AlN(0001), with NH2 on three in four of the top Al atoms and NH3 on the rest, carrying the product of Mo(C6H6)2 → Mo(C6H6)* + C6H6, reaction Mo(C6H6)* + H2 → Mo(H2)* + C6H6 (with the co-reactant's H-H bond parted), at a gas pressure of 10 Pa, in a 1.00 nm² simulation cell by transition-state theory on rev-vdW-DF2//r2SCAN+rVV10 (remark: not checked against measurements; a lower path may exist; from a constrained structure, not a true saddle; its electronic state is in doubt; the polar slab has an unscreened field; the precursor's own reaction is doubtful; with estimated vibrations) → activation energy for reaction out of the adsorbed state from the Arrhenius equation at 250 °C 1.74 eV, log10 of the rate constant from the adsorbed state in s⁻¹ at 250 °C -6.8, log10 of the reactive sticking probability at 250 °C -18.5
hydroxylated monoclinic ZrO2(-111) with 4.5 bridging OH nm⁻², MoCl5 adsorbed on a full inhibitor layer of trimethoxy(propyl)silane (bound by Si(nPr)(OMe)3 + H* → SiC5H13O2* + CH4O; 2.3 per nm²), less one molecule per cell,, 1.33 nm² surface unit cell by r2SCAN+rVV10 (remark: not checked against measurements) → E_ads of the molecule (negative = bound) -1.62 eV
clean (110) surface of molybdenum, reaction Ta(NtBu)(NMe2)3 → C10H26N4Ta* + H* (by C-H scission; Ta(NtBu)(NMe2)3 = (tert-butylimido)tris(dimethylamido)tantalum) at a full inhibitor layer of aniline (bound by aniline → C6H6N* + ½ H2; 2.6 per nm²), 1.54 nm² surface unit cell by optB88-vdW//r2SCAN+rVV10 (remark: not checked against measurements; other bonds change too) → reaction energy before product desorption, relative to the separated reactants -0.97 eV
amorphous HfO2 surface bearing 6.7 OH groups per nm², (cyclopentadienyl)tris(dimethylamido)hafnium adsorbed on a full inhibitor layer of trimethoxy(phenyl)silane (bound by SiPh(OMe)3 + H* → SiC8H11O2* + CH4O; 2.5 per nm²), less one molecule per cell,, 1.19 nm² surface unit cell by HSE06-D3(BJ)//r2SCAN+rVV10 (remark: not checked against measurements; one patch of a glass that a learned potential made; the reference layer relaxed to a lower form) → E_ads of the molecule (negative = bound) -1.15 eV
clean (0001) surface of ruthenium, reaction MoO2(acac)2 → C10H13MoO6* + H* (by C-H scission; MoO2(acac)2 = bis(acetylacetonato)dioxomolybdenum), at a gas pressure of 10 Pa, in a 1.57 nm² simulation cell by transition-state theory on r2SCAN+rVV10 (remark: this method missed its lab check on sticking probabilities; a bond of the adsorbed molecule is much longer than in the gas; a structure isn't fully relaxed) → log10 of the net rate per site in s⁻¹ at 150 °C, ignoring competing reactions 4.2, log10 of the net rate per site in s⁻¹ at 250 °C, ignoring competing reactions 4.1, log10 of the net rate per site in s⁻¹ at 350 °C, ignoring competing reactions 4.1, log10 of the net rate per site in s⁻¹ at 450 °C, ignoring competing reactions 4.0
methyl-functionalized amorphous SiO2 (model of SiOCH) with 2.8 Si-CH3/nm² and 1.4 OH/nm², reaction Ru(PhEt)(Et-chd) → Ru(PhEt)* + Et-chd (Ru(PhEt)(Et-chd) = (1-ethyl-1,4-cyclohexadiene)(ethylbenzene)ruthenium) at a full inhibitor layer of butylphosphonic acid (bound by BuPO3H2 + OH* → PC4H10O3* + H2O; 0.7 per nm²), at a gas pressure of 10 Pa, in a 1.45 nm² simulation cell by transition-state theory on HSE06-D3(BJ)//r2SCAN+rVV10 (remark: not checked against measurements; no saddle was found; one patch of a glass that a learned potential made; the products lie above the transition state; the slab may have a lower form; with estimated vibrations) → log10 of the net rate per site in s⁻¹ at 150 °C, ignoring competing reactions -33.7, log10 of the net rate per site in s⁻¹ at 250 °C, ignoring competing reactions -26.4, log10 of the net rate per site in s⁻¹ at 350 °C, ignoring competing reactions -21.5
clean (111) surface of copper, reaction Co(CO)3(NO) → Co(CO)3* + NO* at a full inhibitor layer of aniline (bound by aniline → C6H6N* + ½ H2; 5.4 per nm²), at a gas pressure of 10 Pa, in a 1.48 nm² simulation cell by transition-state theory on optB88-vdW//r2SCAN+rVV10 (remark: not checked against measurements; a structure isn't fully relaxed; a surface atom is drawn up, over an unknown barrier; from a constrained structure, not a true saddle; the final products' energy is unknown; with estimated vibrations) → log10 of the net rate per site in s⁻¹ at 150 °C, ignoring competing reactions -61.1, log10 of the net rate per site in s⁻¹ at 250 °C, ignoring competing reactions -49.5, log10 of the net rate per site in s⁻¹ at 350 °C, ignoring competing reactions -41.6
H-covered Si0.5Ge0.5(100)-(2×1) in which both atoms of every dimer carry one H each, reaction GeCl4 → GeCl3* + Cl*, at a gas pressure of 10 Pa, in a 1.22 nm² simulation cell by transition-state theory on r2SCAN+rVV10 (remark: this method missed its lab check on sticking probabilities; one random arrangement of the alloy; other bonds change too; with estimated vibrations) → log10 of the net rate per site in s⁻¹ at 150 °C, ignoring competing reactions -14.8, log10 of the net rate per site in s⁻¹ at 250 °C, ignoring competing reactions -11.9, log10 of the net rate per site in s⁻¹ at 350 °C, ignoring competing reactions -9.9, log10 of the net rate per site in s⁻¹ at 450 °C, ignoring competing reactions -8.6
H-terminated Si(110) (one H per top-layer Si atom), tricarbonyl(2,3-dimethylbutadiene)ruthenium adsorbed, 1.25 nm² surface unit cell by rev-vdW-DF2//r2SCAN+rVV10 (remark: not checked against measurements) → E_ads of the molecule (negative = bound) -0.44 eV
disordered RuO2/Ru(0001) with 3.8 OH nm⁻², a stand-in for ruthenium's native oxide, reaction RuCpEt(CO)2 → Ru(C5H5)(CO)2* + Et* (RuCpEt(CO)2 = dicarbonyl(cyclopentadienyl)(ethyl)ruthenium), 1.57 nm² surface unit cell by r2SCAN+rVV10 (remark: one patch of a glass that a learned potential made) → transition-state Bader charge of the reacting C atom -0.30 e
amorphous Al2O3 surface bearing 7.2 OH groups per nm², reaction O-H* + ZnEt2 → O-ZnEt* + C2H6 (ZnEt2 = diethylzinc) at a full inhibitor layer of (dimethylamino)trimethylsilane (bound by SiMe3(NMe2) + H* → SiC3H9* + C2H7N; 2.7 per nm²), less one molecule per cell,, at a gas pressure of 10 Pa, in a 1.11 nm² simulation cell by transition-state theory on rev-vdW-DF2//r2SCAN+rVV10 (remark: not checked against measurements; one patch of a glass that a learned potential made; the slab has a lower form; with estimated vibrations) → activation energy for reaction out of the adsorbed state from the Arrhenius equation at 250 °C 0.41 eV, log10 of the rate constant from the adsorbed state in s⁻¹ at 250 °C 9.2, log10 of the reverse rate constant in s⁻¹ at 250 °C -4.7, EA (Arrhenius) for volatile product desorption at 250 °C 0.28 eV, lg(k_des/s⁻¹) for gaseous product desorption, T = 250 °C 12.3, log10 of the reactive sticking probability at 250 °C -0.4
pristine (110) surface of NiAl, MoO2Cl2 adsorbed on a full inhibitor layer of aniline (bound by aniline → C6H6N* + ½ H2; 4.3 per nm²), less one molecule per cell,, 0.92 nm² surface unit cell by r2SCAN+rVV10 → nearest-neighbor distance from the molecule's Mo to surface Ni 2.51 Å, nearest-neighbor distance from the molecule's O to surface Al 1.82 Å, h(Mo) of the precursor above the uppermost heavy atom of the unperturbed layer -3.3 Å, net Bader charge on the adsorbed molecule -2.19 e
clean (111) surface of rhodium, MoCl5 adsorbed on a full inhibitor layer of aniline (bound by aniline → C6H6N* + ½ H2; 3.0 per nm²), less one molecule per cell,, at a gas pressure of 10 Pa, in a 0.99 nm² simulation cell by transition-state theory on r2SCAN+rVV10 (remark: not checked against measurements; r2SCAN+rVV10's magnetism here may be an artefact; with estimated vibrations) → log10 θ_mol,eq (fractional, non-reactive) at 400 °C 0.0
bare TiN(100), reaction Mo(CO)6 → Mo(CO)5* + CO*, 1.16 nm² cell by RPBE//r2SCAN+rVV10 (remark: not checked against measurements) → ΔE_rxn (separated reactants → adsorbed products, surface annealed) 0.32 eV
clean (110) surface of tungsten, reaction HfCl4 → HfCl3* + Cl* at a full inhibitor layer of butanethiol (bound by BuSH → C4H9S* + ½ H2; 6.1 per nm²), less one molecule per cell,, 1.48 nm² surface unit cell by optB88-vdW//r2SCAN+rVV10 (remark: not checked against measurements; the inhibitors move aside, over an unknown barrier; the reference layer relaxed to a lower form) → reaction energy before product desorption, relative to the separated reactants -0.72 eV
amorphous WO3 slab with a surface OH density of 4.1 per nm², modeling the native oxide on tungsten, reaction C5H13O2Si* + H2 → C5H14O2Si + H* at a full inhibitor layer of trimethoxy(propyl)silane (bound by Si(nPr)(OMe)3 + H* → SiC5H13O2* + CH4O; 2.0 per nm²), 1.46 nm² surface unit cell by rev-vdW-DF2//r2SCAN+rVV10 (remark: r2SCAN+rVV10 missed its lab check on layers' densities and losses; one patch of a glass that a learned potential made; the saddle covers only part of the step) → activation energy from the adsorbed state 2.40 eV, TS energy relative to separated reactants 2.34 eV
amorphous TiO2 surface bearing 4.1 OH groups per nm², TiCl4 adsorbed on a full inhibitor layer of acetylacetone (enol) (bound by Hacac + OH* → C5H7O2* + H2O; 2.0 per nm²), less one molecule per cell,, at a gas pressure of 10 Pa, in a 1.46 nm² simulation cell by transition-state theory on HSE06-D3(BJ)//r2SCAN+rVV10 (remark: not checked against measurements; a better pose may have been missed; one patch of a glass that a learned potential made; with estimated vibrations) → log10 θ_mol,eq (fractional, non-reactive) at 250 °C -1.2
amorphous InGaZnO4 surface bearing 6.9 OH groups per nm², reaction O-H* + Hf(MeCp)2Me(OMe) → O-Hf(MeCp)2Me* + MeOH (Hf(MeCp)2Me(OMe) = methoxo(methyl)bis(methylcyclopentadienyl)hafnium), at a gas pressure of 10 Pa, in a 1.16 nm² simulation cell by transition-state theory on HSE06-D3(BJ)//r2SCAN+rVV10 (remark: r2SCAN+rVV10 missed its lab check on sticking probabilities; one patch of a glass that a learned potential made; the slab has a lower form; with estimated vibrations) → activation energy for reaction out of the adsorbed state from the Arrhenius equation at 250 °C 0.42 eV, log10 of the rate constant from the adsorbed state in s⁻¹ at 250 °C 9.7, log10 of the reverse rate constant in s⁻¹ at 250 °C 5.1, log10 of the reactive sticking probability at 250 °C 0.0
amorphous Si2N2O slab bearing NH2 (1.7 nm⁻²), OH (3.4 nm⁻²) and NH (3.4 nm⁻²), reaction N-H* + Ru(PhEt)(Et-chd) → N-Ru(PhEt)(Et-chd·H)* (Ru(PhEt)(Et-chd) = (1-ethyl-1,4-cyclohexadiene)(ethylbenzene)ruthenium), 1.18 nm² surface unit cell by r2SCAN+rVV10 (remark: not checked against measurements; its edge-sharing tetrahedra may be unusually reactive; one patch of a glass that a learned potential made; the slab has a lower form) → reaction energy before product desorption, relative to the separated reactants 0.26 eV
clean (111) surface of platinum, reaction Ru(dmpd)2 → C14H21Ru* + H* (by C-H scission; Ru(dmpd)2 = bis(2,4-dimethylpentadienyl)ruthenium), 1.07 nm² surface unit cell by rev-vdW-DF2//r2SCAN+rVV10 (remark: r2SCAN+rVV10 missed its lab check on barriers; a higher saddle may lie on the way; its electronic state is in doubt) → TS energy relative to separated reactants -1.13 eV
bare TaN(100), cubic phase, distorted, MoCl5 adsorbed on a full inhibitor layer of bis(dimethylamino)dimethylsilane (bound by SiMe2(NMe2)2 → SiC4H12N* + C2H6N*; 1.3 per nm²), less one molecule per cell,, at a gas pressure of 10 Pa, in a 1.54 nm² simulation cell by transition-state theory on optB88-vdW//r2SCAN+rVV10 (remark: not checked against measurements; its electronic state is in doubt; the ideal slab's distortion is peculiar to this cell; with estimated vibrations) → log10 θ_mol,eq (fractional, non-reactive) at 400 °C 0.0
bare C54-TiSi2(001), H2O adsorbed on a full inhibitor layer of bis(dimethylamino)dimethylsilane (bound by SiMe2(NMe2)2 → SiC4H12N* + C2H6N*; 1.3 per nm²), 1.57 nm² cell, gas at 10 Pa by transition-state theory on r2SCAN+rVV10 (remark: this method missed its lab check on layers' densities and losses; the slab has a lower form) → log10 θ_mol,eq (fractional, non-reactive) at 250 °C -4.4